Calculated properties

In2TeSe, sheet
functional: HSE06@PBE
remark: doubtful
electron affinity (EA): 4.31 eV